Computed values

diamond-cubic Ge (Fd-3m), vacancy of Ge next to interstitial O, at the measured lattice, charge -1, spin 1/2, about Cs symmetry, nucleus: Ge with 4 Ge at 2.46 to 2.55 Å, 5.55 Å from the atom with the most spin / r2SCAN on HSE06 geometries (remark: probably depends on the cell's size; sensitive to the k-mesh; the isotropic part lacks core polarization) / isotropic component of the germanium-73 hyperfine tensor: -36.4 MHz / ⁷³Ge dipolar hyperfine constant T (A∥ = a_iso + 2T): -2.50 MHz
bare Cu2O(111), ligand transfer O* + SOCl2 → O-SOCl* + Cl*, which hands Cl to a top Cu atom (originally bonded to 1 O), 1.24 nm² cell / r2SCAN+rVV10 (remark: not checked against measurements; a higher saddle may lie on the way; a lower path may exist; its electronic state is in doubt; the path was followed in a higher electronic state; the saddle covers only a later part of the step; the saddle may be that of another motion) / reaction barrier with respect to the path's starting point: 0.39 eV